{"formula": "SiH3Cl(ads) on Mo(111)", "xc": "rev-vdW-DF2", "remark": "some starts fell apart, so it may be short-lived", "shortest Si-Mo distance (adsorbate Si, surface Mo) [Å]": 2.50, "shortest H-Mo distance (adsorbate H, surface Mo) [Å]": 1.85, "shortest Cl-Mo distance (adsorbate Cl, surface Mo) [Å]": 2.58, "maximum Si–H bond distance in the adsorbate [Å]": 1.79, "d(Si–Cl) in the adsorbate [Å]": 2.27}
{"formula": "GaCl3/RuAl(110) adsorption system with a bare substrate", "case": "coverage 1.00 per nm², reacted: split into GaCl (on Ru) and 2 × Cl (on Al and Ru), 2 Ga-Cl bonds opened", "xc": "rev-vdW-DF2", "shortest adsorbate–surface Ga–Ru distance [Å]": 2.41}
{"formula": "*CH3OH + *Cl → *CH3O + *HCl on Ni(111)", "xc": "harmonic transition-state theory on optB88-vdW//rev-vdW-DF2", "remark": "the same calculation in rev-vdW-DF2 missed its lab check on barriers", "log10(kf/s⁻¹) at 200 °C, per site at unit coverages": 1.5, "log10(kf/s⁻¹) at 300 °C, per site at unit coverages": 3.5, "log10(kf/s⁻¹) at 400 °C, per site at unit coverages": 5.0, "log10 kb (s⁻¹ per site, unit coverages) at 300 °C": 10.8}
{"formula": "the gas-phase dissociative ionization e⁻ + CoCp(CO)(NH3) → CoCp(NH3)⁺ + CO + 2 e⁻", "xc": "ωB97M-V//ωB97X-D3(BJ)", "remark": "not checked against measurements; a ground state's spin is unsure", "thermodynamic threshold (T = 0 K) [eV]": 6.76}
{"formula": "isolated neutral F–Ar diatomic system", "case": "lowest unrestricted SCF solution located", "xc": "scalar-relativistic ωB97M-V", "remark": "unlike r2SCAN's", "twice the total spin projection (2S_z) at 0.1 Å": 3, "twice the total spin projection (2S_z) at 0.2 Å": 1}
{"formula": "Sc-doped wurtzite GaN with Sc on 33.3% of cation sites", "case": "Ga32Sc16N48 SQS (one configuration), (0001) film strained biaxially by -3%, homogeneous +P to -P or reverse switching through the layered hexagonal structure", "xc": "r²SCAN", "remark": "the same calculation in r2SCAN+rVV10 missed its lab check; real films switch at far lower fields", "Ec,int from the path's maximum slope, forward direction [MV/cm]": 39.9, "intrinsic coercive field for backward switching, from the steepest slope of the energy path [MV/cm]": 42.6}
{"formula": "AlN", "sg": "No. 186", "case": "C substituting for N at the I2 intrinsic stacking fault on (0001), q = -1", "xc": "PBEsol on r²SCAN geometries", "remark": "not checked against measurements", "dopant segregation energy at the site closest to the fault plane, taken from the side of the polar fault with the lower dopant energy, negative values meaning segregation is favored [eV]": 0.294, "minimum segregation energy over sites near the planar fault, for the side of the polar fault on which the defect has the lower energy, negative if bound to the fault [eV]": 0.010}
{"formula": "atomic F adsorbed on hydroxylated wurtzite ZnO(10-10), with 3.0 terminal OH, 3.0 bridging OH and 3.0 H2O per nm²", "case": "coverage of 0.75 nm⁻²", "xc": "r²SCAN+rVV10", "remark": "a self-trapped state could be lower; the gap nearly closes, so it's sensitive to the cell and method", "net QTAIM charge of the adsorbate [e]": -0.77, "E_vac(after adsorption) − E_vac(before adsorption) [eV]": 0.53, "magnitude of the net Hirshfeld spin moment on the adsorbate [Bohr magnetons]": 0.03}
{"formula": "InGaZnO4", "sg": "P2/m", "case": "F on O's site next to Li on Zn's site, with its cations ordered, in its lowest form at each charge", "xc": "HSE", "remark": "the supercell may bias an open shell's anisotropy; not checked against measurements", "formation energy relative to the unstrained crystal at -1.5% hydrostatic volume strain, charge +2, Fermi energy at the valence band edge [meV]": 98, "formation energy relative to the unstrained crystal at +1.5% hydrostatic volume strain, charge +2, Fermi energy at the valence band edge [meV]": -105, "change in defect formation energy at -2% biaxial strain in the (001) plane for charge state +2, with the Fermi level at the VBM [meV]": -106, "change in defect formation energy at -1% strain under uniaxial stress along [100], charge state +2, Fermi level at the VBM [meV]": 2, "change in defect formation energy at +1% strain under uniaxial stress along [100], charge state +2, Fermi level at the VBM [meV]": -5}
{"formula": "HCl adsorbed on fluorinated anatase TiO2(001), with 4.7 terminal F per nm²", "case": "adsorbed as the whole molecule, 0.78 per square nanometre", "xc": "r²SCAN+rVV10", "remark": "the real surface's reconstruction is left out", "slab deformation energy [eV]": 0.65, "energy cost of distorting the adsorbate from its free geometry to its adsorbed geometry [eV]": 0.05, "interaction energy between the distorted adsorbate and distorted surface [eV]": -1.17, "nonlocal dispersion component of E_ads [eV]": -0.20, "change in zero-point vibrational energy on adsorption [eV]": 0.06, "highest harmonic wavenumber of the adsorbate [1/cm]": 2263}
{"formula": "gaseous CFClBrI", "case": "name: bromochlorofluoroiodomethane", "xc": "ωB97X-D3(BJ)", "vibrational zero-point energy [eV]": 0.273, "lowest vibrational frequency in the harmonic approximation [1/cm]": 139, "highest vibrational frequency in the harmonic approximation [1/cm]": 1101}
{"formula": "monoclinic HfO2", "sg": "P21/c", "case": "interstitial Ir, net spin 1 μB at charge 0 and 0 μB at charge -1, in a metastable form at charge -1", "xc": "HSE", "remark": "one charge is never the lowest (negative U); such barriers missed their lab check, and real ones can be far lower", "ΔEb for e⁻ capture (Marcus), initial charge state 0 [eV]": 0.03}
{"formula": "free-standing ZrO2 slab (parent phase: tetragonal P42/nmc, orientation: (110), cation layers: 6)", "case": "Miller indices referred to a 3.6 × 3.6 × 5.2 Å cell, 2 HF adsorbed per 26 Å² surface cell on each side", "xc": "r²SCAN+rVV10", "remark": "not checked against measurements", "surface stress along the 5.08 Å cell edge (tensile positive) [N/m]": 0.91, "τ⊥ (surface stress normal to the 5.08 Å cell edge, tension positive) [N/m]": 1.32, "shear surface stress along the 5.08 Å cell edge (absolute value) [N/m]": 0.00}
{"formula": "amorphous In-Ga-Zn-O (In:Ga:Zn = 5:1:6)", "case": "In atom (with a share of the trapped electrons; neighbours O at 2.06, 2.13, 2.25 and 2.27 Å; nearest metal Zn at 3.18 Å; 1.96 Å from the defect) at an O vacancy holding one H (charge -1; as H on metal; the missing O was bonded to 1 In, 1 Ga and 1 Zn; nearest metals In at 1.7 Å, In at 2.0 Å, In at 2.3 Å, Zn at 2.3 Å and Zn at 3.7 Å)", "xc": "LAK on r²SCAN geometries", "remark": "such values missed their lab check, which had only other elements; a learned potential made the glass; the structure isn't a minimum in HSE06; metals trap two of the electrons, and in HSE06 such forms are almost never as stable as charge +1", "¹¹⁵In NQCC (C_Q) [MHz]": 249, "electric field gradient asymmetry parameter": 0.61}
{"formula": "Si dangling bond back-bonded to three N atoms near the interface of Si3N4 on the polar faces of GaN", "case": "1.0 Å into the amorphous Si3N4 from interface 2, the N face, (000-1), of GaN against Si3N4, total charge 0, reaction: Si• + H2 → Si-H + H", "xc": "RPBE", "remark": "one path at one site in one model; not checked against measurements", "forward reaction barrier [eV]": 0.63}
{"formula": "Cl⁺ fragment ion production via e⁻ + Ga(GeH3)Cl2 → Ga(GeH3)Cl + Cl⁺ + 2e⁻ in the gas phase", "xc": "ωB97M-V//ωB97X-D3(BJ)", "remark": "not checked against measurements", "thermodynamic threshold (T = 0 K) [eV]": 17.21}
{"formula": "1L-MoS2", "case": "one impact of a neutral 50 eV Ar atom, incident along the normal, aimed at a point 0.1 Å from the highest atom, which is S, on a line that passes 0.10 Å from S at the top and 1.73 Å from Mo 1.6 Å below the top, slab at 0 K, at the moment of the greatest force on the projectile", "xc": "r²SCAN molecular dynamics", "remark": "one trajectory, not a mean", "force felt by the impacting particle [eV/Å]": 74.3, "separation between the projectile and its nearest S neighbour [Å]": 1.35, "depth of the projectile relative to the highest host atom (positive below, negative above) [Å]": -1.09, "projectile kinetic energy [eV]": 14.97}
{"formula": "Cu lattice-matched in-plane to an Ta(110) substrate", "xc": "RPBE", "remark": "the same calculation in r2SCAN+rVV10 missed its lab check on wetting", "formation energy per atom of monolayer 1 relative to the unstrained bulk metal (negative = wetting) [eV]": -0.28, "incremental formation energy per atom of layer 2 vs. unstrained bulk metal [eV]": 0.12, "incremental formation energy per atom of layer 3 vs. unstrained bulk metal [eV]": 0.32, "excess surface energy of the monolayer-covered substrate over the bare substrate, bulk-metal reference [J/m2]": -0.57, "−E_ads per atom for the first monolayer, relative to free atoms (positive = bound) [eV]": 3.32, "subsurface burial energy of the first monolayer, per atom (negative if burial is favored) [eV]": 1.03}
{"formula": "stepped 4H-SiC(000-1) surface with bilayer steps, H-terminated except at the reaction site", "case": "reaction SiH2(g) → SiH2* (addition to dangling bonds; the Si atom bridges the two sites) at two neighbouring atoms of a step's edge (bare Si and bare Si), periodic surface cell, 2.62 nm²", "xc": "r²SCAN+rVV10", "remark": "a structure isn't fully relaxed; its electronic state is in doubt; the saddle may be that of another motion", "ZPE(TS) − ZPE(separated reactants) [eV]": 0.11}
{"formula": "amorphous In-Ga-Zn-O (In:Ga:Zn = 4:2:3)", "case": "In atom (with a share of the trapped electrons; neighbours O at 2.18, 2.23, 2.23, 2.24 and 2.41 Å; nearest metal Zn at 2.85 Å; 4.45 Å from the defect) at interstitial H (charge -1; as a hydroxyl; nearest metals Zn at 2.6 Å, In at 2.6 Å, In at 2.7 Å, Ga at 2.8 Å and Ga at 3.1 Å)", "xc": "HSE06 on r²SCAN geometries", "remark": "such values missed their lab check, which had only other elements; a learned potential made the glass; it may ionize in a larger cell; metals trap two of the electrons, and in HSE06 such forms are almost never as stable as charge +1", "¹¹⁵In NQCC (C_Q) [MHz]": -151, "electric field gradient asymmetry parameter": 0.59}
{"formula": "reaction CoCp(CO)2* + O* → Co(cyclo[CCHCHCHCH])(CO)2* + OH* on Co(0001)", "xc": "r²SCAN+rVV10//rev-vdW-DF2", "remark": "this method puts whole depositions too far uphill; its magnetic state may differ from rev-vdW-DF2's", "energy change of the surface reaction, each species adsorbed on its own [eV]": 0.11}
{"formula": "NH2NH(ad) on a Ru(0001) slab preloaded with 1.9 C5H4Et groups per nm²", "case": "cell cross-section 1.59 nm^2", "xc": "r²SCAN+rVV10//rev-vdW-DF2", "remark": "the same calculation in rev-vdW-DF2 missed its lab check on clean surfaces; the clean surface's cell may differ in width", "change in adsorption energy relative to the clean surface (positive = weaker binding) [eV]": 0.44}
{"formula": "diamond cubic Si", "sg": "No. 227", "case": "N interstitial (N_{i}), charge state +1, free-carrier scattering neglected, defect concentration 1 × 10²⁰ cm⁻³", "xc": "HSE06 (partly with r²SCAN force constants) + T-matrix and Boltzmann transport", "remark": "the same calculation in r2SCAN missed its lab check on dopants that give free carriers; from a small supercell, whose images affect the defect strongly", "avg. phonon-defect scattering rate (ΔIFC only, f = 1 THz) [ns⁻¹]": 0.44, "avg. phonon-defect scattering rate (ΔIFC only, f = 1.5 THz) [ns⁻¹]": 3.6, "avg. phonon-defect scattering rate (ΔIFC only, f = 2 THz) [ns⁻¹]": 33, "avg. phonon-defect scattering rate (ΔIFC only, f = 3 THz) [ns⁻¹]": 64, "avg. phonon-defect scattering rate (ΔIFC only, f = 4 THz) [ns⁻¹]": 88, "avg. phonon-defect scattering rate (ΔIFC only, f = 6 THz) [ns⁻¹]": 87}
{"formula": "CH4 on Si0.5Ge0.5(100) with mixed Si–Ge dimers, OH on the Si end and H on the Ge end, on alternate sides of the row", "case": "adsorbed as the whole molecule, 0.82 per square nanometre", "xc": "r²SCAN+rVV10", "remark": "not checked against measurements; one random arrangement of the alloy", "ΔE_ads (negative means binding) [eV]": -0.17}